DFT results

## monoclinic ScTaMo2 (space group P2/m)
PBEsol results
density of states within about 0.2 eV of the Fermi energy: 0.976 states/eV per atom
average electron speed at the Fermi level: 4.092 10⁵ m/s

## tetragonal HfMoN2 (space group P4/mmm), lattice parameters set to TiMoN2 values
LDA results
density of states within about 0.2 eV of the Fermi energy: 0.554 states/eV per atom
average electron speed at the Fermi level: 5.591 10⁵ m/s